Simulation summary

| Formula | Space group | Case | Functional | Density of states within about 0.4 eV of the Fermi energy [states/eV per atom] |
|---|---|---|---|---|
| Al9NiMoTa | No. 146 | at 5 GPa | r²SCAN | 0.423 |
| Al2Ru6Ni3Ir | No. 156 | - | HSE06 | 0.819 |